orthorhombic GeSiO4 in C2221 by PBEsol -> volume per atom 15 Å³ per atom